Calculated properties

## amorphous InGaZnO4 with a low mass density of 4.75 g cm⁻³, O atom (neighbours Ga at 1.99 Å (which has 5 O), Ga at 2.00 Å (5 O), In at 2.22 Å (5 O), In at 2.27 Å (6 O)), defect-free, quenched sample 5, 1 eV broadening, energy scale calibrated to ZnO's measured peak
r2SCAN with half a core hole results
remark: such values missed their lab check; a learned potential made the glass
O K-edge onset energy (σ = 0.25 Mb): 531.72 eV
O K-edge XAS centroid (528–548 eV): 538.94 eV
position of the 1st of 3 absorption peaks at the O K edge: 534.8 eV
O K-edge photoabsorption peak location (no. 2 of 3): 537.7 eV
E_peak (O K-edge absorption, peak 3 of 3): 539.7 eV